Calculations on thermally activated ALD of PtSi using Pt(CH2CHCH2)2/Si2H6 cycles on PtSi(011) terminated by silicon (cell edges b < a < c) (doses: 10 Pa for 2 s then 100 Pa for 10 s, with 5 s purges) with a mean-field microkinetic model on rev-vdW-DF2 (worse than guessing on published processes) (remark: this model missed its lab check; growth from the precursor alone may be false; the model has no sink for the precursor's carbon, so any that stays limits growth; no sign that the precursor is stable; saturation is unsure, as dense layers rebuild the surface; rests on which adsorbates are assumed to crowd each other; the precursor may go on decomposing, so the real window may end far lower; the film may be impure) yield a top of the ALD temperature window over a 50 to 400 °C sweep of 100 °C. With r2SCAN+rVV10, we obtain for magnesium- and zirconium-codoped wurtzite GaN, with 8.33% and 8.33% of cation sites occupied, respectively ((0001)-oriented film at 0% biaxial strain, single Ga40Mg4Zr4N48 special quasirandom structure, monodomain) an e33 (clamped-ion) of -0.85 C/m², an internal-strain contribution to the piezoelectric constant e33 of 2.10 C/m² and a clamped-ion elastic constant C33 of 418 GPa. With r2SCAN, we obtain for hexagonal Al5W (P6_322) (remark: not checked against measurements) a λe-ph of 0.169, a λtr along the a axis of 0.164, a transport electron-phonon coupling constant λtr along c of 0.183 and a logarithmically averaged phonon energy ħω_log of 25.7 meV. Calculations on an unsupported 4-cation-layer Hf0.5Zr0.5O2 (001) slab cleaved from the antipolar Pbca phase (indices in the a, b, c = 10.0, 5.2, 5.1 Å setting, Hf/Zr alternating plane by plane, adsorbate-free) with r2SCAN+rVV10 (remark: not checked against measurements) yield a surface energy σ (mean of both faces) of 2.11 J m⁻², a ΔE_tot w.r.t. the bulk P21/c phase of 885.5 meV per cation, an E(parent bulk) − E(monoclinic P21/c bulk) of 22.0 meV per cation and an absolute vacuum-level difference between the two surfaces of 0.00 eV. With DD-PBE0 on HSE06 geometries, we obtain for substitutional Ga neighboring substitutional In (Ga_Si–In_Si) in diamond cubic Si (Fd-3m) (charge -1, spin 1/2, about C3v symmetry, nucleus: Si with 4 Si at 2.35 to 2.36 Å, 7.94 Å from the atom with the most spin, mean of 3 alike) a ∫(ρ↑ − ρ↓) dV over the atom's Voronoi cell of 0.012 electrons. Calculations on the reaction NH3* → NH2* + H* on Mo(110) precovered with 2.9 (CH3)3CN per nm² (1.75 nm² cell) with r2SCAN+rVV10//rev-vdW-DF2 (remark: the same calculation in rev-vdW-DF2 missed its lab check on clean surfaces' barriers) yield an activation barrier relative to the adsorbed reactant of 0.70 eV and a reverse activation energy relative to the separately adsorbed products of 1.76 eV. With rev-vdW-DF2, we obtain for cyclo-C(CH2CH3)(SiCl3)CHCHCHCH_ads at the Ni/Si-terminated NiSi(111) surface a change in zero-point energy upon adsorption of 0 eV, a net QTAIM charge on the adsorbate of -1.88 e, a ΔΦ (after minus before adsorption) at one adsorbate per 1.54 nm² of 0.07 eV and a highest harmonic wavenumber of the adsorbate of 3015 cm^-1. Calculations on P63mc ZnO containing 2.6×10²¹ cm⁻³ of Lu_Zn substitutional defects (6.25% of Zn sites) (neutral dopants on a regular lattice, r2SCAN cell of the dopant-free crystal, SOC off) with r2SCAN (remark: the same calculation in HSE06 missed its lab check) yield a theoretical doping-induced change in the separation of the host-like conduction and valence band edges of -0.015 eV. Calculations on an In atom (bonded to 6 O; 3.74 Å from the defect) at interstitial H (charge -1; as a hydroxyl; nearest metals Ga at 2.5 Å, Zn at 2.5 Å, In at 2.6 Å, In at 2.6 Å and Zn at 3.3 Å) in amorphous phase of InGaZnO4 (3 K/ps quench) with r2SCAN (remark: such values missed their lab check, which had only other elements; a learned potential made the glass; it may ionize in a larger cell; metals trap two of the electrons, and in HSE06 such forms are almost never as stable as charge +1) yield a quadrupole coupling constant C_Q of ¹¹⁵In of 283 MHz and an EFG asymmetry parameter η of 0.32. With r2SCAN+rVV10, we obtain for Cl-adsorbed AlN(10-10) (θ = 6.5 Cl/nm², initially adsorbate-free surface) (surface unit cell of 0.93 nm²) (remark: a rebuilt layer, which a real surface needn't reach) an average Bader charge on added Cl atoms coordinated to 1 Al of -0.83 e and a mean length of the Cl-Al bonds formed by added Cl with Al coordination number 1 of 2.136 Å. With scalar-relativistic LDA, we obtain for the Cl–Hg pair (neutral atoms, isolated) (state: lowest found, energy reference: free atoms) (remark: not checked against measurements) an energy relative to the separated atoms at R = 0.7 Å of 638.1 eV, an energy relative to the separated atoms at R = 0.8 Å of 382.7 eV, an energy relative to the separated atoms at R = 0.9 Å of 233.7 eV, an energy relative to the separated atoms at R = 1 Å of 146.5 eV, an energy relative to the separated atoms at R = 1.1 Å of 93.81 eV and an energy relative to the separated atoms at R = 1.2 Å of 60.71 eV. With LAK on r2SCAN geometries, we obtain for an O atom (bonded to 2 In, 1 Ga and 1 Zn; to 1 In, 1 Ga and 1 Zn without the defect; 2.44 Å from the defect) at interstitial H (charge -1; as H on metal; nearest metals In at 1.9 Å, Ga at 2.0 Å, Ga at 2.1 Å, Ga at 2.8 Å and Zn at 3.4 Å) in amorphous In-Ga-Zn oxide (In:Ga:Zn = 4:2:3) (remark: such values missed their lab check; a learned potential made the glass; usually not the lowest form at this charge) an oxygen-17 quadrupolar coupling C_Q of 2.18 MHz. With r2SCAN+rVV10, we obtain for SiH2 adsorbed on OH-terminated amorphous SiO2 (4.1 OH nm⁻²) (coverage 0.69 per nm², reacted: its Si on 1 O and 1 Si, inserted into a surface bond, and in the surface 1 Si-O bond opened) (remark: this method missed its lab check; one small patch, and a learned potential made the glass; the surface is metastable, as it has a lower form; other products may be lower) an adsorption energy of the reacted state relative to the gas-phase molecule (negative if exothermic) of -3.19 eV. Calculations on the reaction [C3H4F3S]* + MoCl5 → Cl* + [C3H4F3S]MoCl4 at a full inhibitor layer of CF3C2H4SH (bound by CF3C2H4SH + NH2* → C3H4SF3* + NH3; 3.4 per nm²) on NH2/NH-terminated amorphous Si3N4 (4.3 NH2/nm², 4.3 NH/nm²) (1.16 nm² surface unit cell) with HSE06-D3(BJ)//r2SCAN+rVV10 (remark: not checked against measurements; its edge-sharing tetrahedra may be unusually reactive; one patch of a glass that a learned potential made; the separated products may be too high; the slab has a lower form) yield a ΔEr for non-interacting reactants going to non-interacting products of -0.37 eV. With rev-vdW-DF2, we obtain for CH3C(N)NH(ads) on Co(0001) a net QTAIM charge on the adsorbate of -0.90 e, a ΔΦ (after minus before adsorption) at one adsorbate per 0.85 nm² of -0.96 eV and a highest harmonic wavenumber of the adsorbate of 3350 cm^-1. With transition-state theory on r2SCAN+rVV10, we obtain for F/Al(111) (single adatom) (remark: this method missed its lab check on barriers) a rate constant k_hop(25 °C) per path, easiest direction of 3.4e+08 s⁻¹, a rate constant k_hop(100 °C) per path, easiest direction of 2.1e+09 s⁻¹, a rate constant k_hop(250 °C) per path, easiest direction of 1.6e+10 s⁻¹ and a rate constant k_hop(400 °C) per path, easiest direction of 5e+10 s⁻¹. Calculations on the Be–P pair (neutral atoms, isolated) (lowest electronic state found, head-on collision, vs. center-of-mass energy) with scalar-relativistic CCSD(T) (remark: not checked against measurements) yield an internuclear separation at closest approach for E = 1 eV of 1.535 Å, an internuclear separation at closest approach for E = 3 eV of 1.424 Å, an internuclear separation at closest approach for E = 10 eV of 1.202 Å, an internuclear separation at closest approach for E = 30 eV of 0.925 Å, an internuclear separation at closest approach for E = 100 eV of 0.628 Å and an internuclear separation at closest approach for E = 300 eV of 0.4293 Å. With r2SCAN+rVV10//rev-vdW-DF2, we obtain for N2H4* → NH2NH* + H* on Ru(0001) already carrying 11.8 × 10¹⁴ O adatoms/cm² (1.02 nm² surface supercell) (remark: the same calculation in rev-vdW-DF2 missed its lab check on clean surfaces' barriers) an activation barrier relative to the adsorbed reactant of 1.62 eV, a reverse activation energy relative to the separately adsorbed products of 1.68 eV and a change in apparent activation energy relative to the clean surface, both measured from the gas phase of 0.94 eV. With scalar-relativistic r2SCAN, we obtain for the Sc–I pair (neutral atoms, isolated) (energetically lowest electronic state obtained) an E(HOMO) at a distance of 0.6 Å of -4.27 eV, an E(HOMO) at a distance of 0.7 Å of -4.54 eV, an E(HOMO) at a distance of 0.8 Å of -5.07 eV, an E(HOMO) at a distance of 0.9 Å of -4.17 eV, an E(HOMO) at a distance of 1 Å of -2.92 eV and an E(HOMO) at a distance of 1.1 Å of -3.90 eV. Calculations on a Ce-for-Pb substitution in PZT 50/50 (R3m) (lattice site of multiplicity 3 and Wyckoff letter a, bonded to 9 O, bond lengths averaging 2.77 Å) with DD-RSH-CAM (remark: less sure for a partly filled d or f shell; not checked against measurements) yield a double donor level (+2/+1) above Ev of 1.35 eV, a double donor level (+2/+1) below Ec of 3.04 eV, a donor level (+1/0) above Ev of 3.22 eV and a donor level (+1/0) below Ec of 1.16 eV. Calculations on an F atom (bonded to S; F-S 1.57 Å; one of 2 alike) of intact adsorbed SF4 on Ir(111) (clean surface) (adsorbate coverage of 0.98 per nm²) with RPBE ΔSCF on r2SCAN+rVV10 geometries (remark: its lab check passed, but had no case like this; at best metastable, as a reacted form is lower) yield a F 1s binding energy (referenced to the Fermi level, calibrated to one measured line) of 686.25 eV. With r2SCAN+rVV10, we obtain for the reaction Si-C + NH3 → Si-NH2 + H-C of one molecule with one Si-C bond in a-SiCN:H with 39 at.% H (modeled as Si36N22C28H54) (for one representative 1.9 Å Si–C bond, attacked Si coordinated by 1 N and 3 C, leaving C by 1 H and 3 Si, at 104°, 110° and 121° to the breaking bond) (remark: barely checked against measurements; the glass is a bond-switching model; probably about 0.2 eV too low, to judge by coupled cluster on molecules) a transition-state energy relative to the gas-phase molecule and pristine glass of 2.69 eV and an Ea (from the molecule's lowest state next to the bond) of 2.57 eV. Calculations on the Si–O bond-breaking reaction of the SiO2 model cluster Si(OH)2F-OSi(OH)3 with AcOH in water (1 M etchant, 3 more waters treated explicitly, associative channel) with LC-ωPBE-D3(BJ)/SMD//B3LYP-D4 (remark: this method missed its lab check) yield a free energy of activation ΔG_act (25 °C, max. rise from reactants or any prior minimum) of 76.9 kJ/mol and a lg(k/s⁻¹) per bond from Eyring theory at 25 °C and c(etchant) = 1 mol/L of -0.7. Calculations on CrB-type ScSi (Cmcm) ((111) top surface, current along [1-10], single crystal with fully diffuse surfaces) with r2SCAN + a Boltzmann size-effect model (remark: not checked against measurements; its bulk resistivity comes from a calculation that missed its lab check) yield a resistivity of a 5 nm wide square wire at 295 K of 119 μΩ-cm, a resistivity of a 10 nm wide square wire at 295 K of 74.1 μΩ-cm and a resistivity of a 20 nm wide square wire at 295 K of 52.0 μΩ-cm.